interstitial H in amorphous InGaZnO4 (cooled at 3 K/ps), 168-atom sample no. 7 by DD-PBE0 + transition-state theory with r2SCAN prefactors (remark: a learned potential made the glass; the activation energy is too high, to judge by measurements) → activation energy of the defect's diffusivity (charge +1, 100 to 400 °C) 1.00 eV, log10 of the diffusivity's Arrhenius prefactor in cm²/s (charge +1, 100 to 400 °C) -1.6